DFT (PBE) gives anatase hafnium oxide (remark: doubtful) a lattice constant c of 10.58 Å.
PET-OMat-S (machine-learned potential) gives PdPtAu2 (space group P-6m2) (2 + 2 superlattice) a volume of 16.7 Å³ per atom.
r2SCAN+rVV10 predicts that a nanosheet of PtClBr (two layers, turned 180°, Br over Pt) (remark: doubtful) has a work function of 5.37 eV.
PET-MAD-S 1.6+D3(BJ) (machine-learned potential) gives ZrSSe (space group P3m1, No. 156) a bulk modulus of 35 GPa.
DFT (PBEsol) predicts that Ga3SbPAs (space group Pm, No. 6) (2 + 2 superlattice) has a density of 5.139 g/cm³, a mean distance to the nearest neighbour of 2.424 Å, a lattice constant a of 8.132 Å, a lattice constant b of 4.065 Å, a lattice constant c of 17.08 Å and a β of the conventional cell of 90.06 °.
DFT (PBE) gives Mo2Ti2CN (space group Imm2, No. 44) a density of states within about 0.4 eV of the Fermi level of 0.739 states/eV per atom.
TPSS gives Mg3CdSe2S2 (space group Cm, No. 8) (1 + 1 superlattice) a formation energy of -1.21 eV per atom.
PET-OMat-S (machine-learned potential) predicts that Cd4TeSSe2 (space group P3m1, No. 156) (1 + 1 superlattice) has a shear modulus (Hill average) of 15.11 GPa, a Young's modulus (Hill average) of 40.59 GPa, a highest zone-centre vibration of the computed cell of 253.2 cm⁻¹, a Poisson's ratio (Hill average) of 0.343, a longitudinal speed of sound in a polycrystal of 3.480 km/s and a transverse speed of sound in a polycrystal of 1.700 km/s.